When unstrained ZrSi2 (Cmcm) is measured, the Young's modulus is 234.8 GPa (ceramic, 293 K, hot pressed, grain size 20-30 um). Calculations on hexagonal ZrSi₂ in P6₄22, no. 181 (on the lattice of TaSi2) with DFT (r2SCAN) yield a density of states within about 0.2 eV of the Fermi level of 0.393 states/eV per atom, a shear modulus (Hill average) of 131.6 GPa, a Young's modulus (Hill average) of 331.9 GPa, an elastic constant C11 of 415.6 GPa, an elastic constant C12 of 134.1 GPa and an elastic constant C13 of 105.8 GPa.
Calculations on rock-salt CdTe in Fm-3m (-0.75% biaxial strain in the (111) plane) with hybrid DFT (HSE06) yield a density of states within about 0.2 eV of the Fermi level of 0.321 states/eV per atom, a mean Fermi velocity of 5.266 10⁵ m/s, an energy relative to the unstrained cell of 0.326 meV/atom and a mean in-plane stress, positive in tension of -0.572 GPa.
Calculations on orthorhombic EuSe₂ in Immm, no. 71 with DFT (r2SCAN) yield a density of states within about 0.2 eV of the Fermi level of 0.849 states/eV per atom, a spin polarisation near the Fermi level of 94.32 %, a largest spin moment on one atom of 6.241 μB and an energy relative to the P4/nmm structure of 75.28 meV/atom.
Calculations on trigonal SrPbCu₂As₂ in P3̄m1, no. 164 with WC yield a density of states within about 0.2 eV of the Fermi level of 0.229 states/eV per atom.